## AuGaTi (space group F4̄3m), at the lattice parameters of HfAuGa
HSE06 results
calculated minimum vertical band gap: 1.240 eV

## Ba3Y2S6 (space group I4/mmm)
PET-OMat-S (machine-learned potential) results
remark: without LO-TO splitting
highest-frequency Γ mode without LO–TO splitting: 360 1/cm